Calculated properties

Sc₂GaGeO₂ in No. 115 / DFT-PBEsol / density 4.73 g/cm³ / energy above competing phases 108 meV/atom / states at Fermi level 0.32 per eV per atom